Calculated properties

We ran HSE on Ba2CrVSO5 in I4mm (remark: not the ground state) and found that its magnetic moment per atom is 0.30 μB per atom.

When Ag₃VTe₄ in #215 is calculated with r²SCAN, the mh* (harmonic average over directions) is 0.467 m_0.

When Au₂AgCuIn₂ in #5 is calculated with MACE-MPA-0 (machine-learned potential), the formation energy per atom is -0.07 eV atom⁻¹.

When TiNi2Si2 in Fmmm is calculated with HSE, the V/N is 12.6 A^3/atom.

We ran RPA@r²SCAN on B₂SbAs in #115 and found that its mixing enthalpy with respect to F4̄3m BAs and F4̄3m BSb is 51.59 meV atom⁻¹.

When Cu3AgCl4 in I-42m (+1.6% biaxial strain in the (001) plane) is calculated with r²SCAN+D4, the calculated minimum direct band gap is 0.760 eV.

We ran AM05 on RhAg₅ in #123 (remark: doubtful: it includes the strain energy of another functional's geometry) and found that its formation energy per atom is 0.13 eV atom⁻¹.

We ran SevenNet-l3i5 (machine-learned potential) on Cu2CdSiS2Se2 in Fmm2 and found that its softest optical mode frequency at q = 0 (negative if unstable) is 48.98 cm-1.

When GaAlNSb in Pmc21 is calculated with PET-OMAD-S (machine-learned potential), the V/N is 18.2 A^3/atom.

We ran GGA-PBEsol on Ti₃NbMoAl in #139 and found that its V/N is 16.1 A^3/atom.

We ran r²SCAN on ScAgCuZn in #216 and found that its formation energy per atom is -0.21 eV atom⁻¹.

When TiWTaC3 in Imm2 is calculated with GGA-PBEsol, the D(E) averaged from about 0.2 eV below to about 0.2 eV above EF is 0.344 states/eV per atom, the G_VRH is 225.4 GPa, the E_Hill is 552.7 GPa, the isotropically averaged Drude plasma energy is 6.625 eV, the direction-averaged ρλ is 8.118 10⁻¹⁶ Ω m² and the isotropic Poisson ratio (VRH) is 0.226.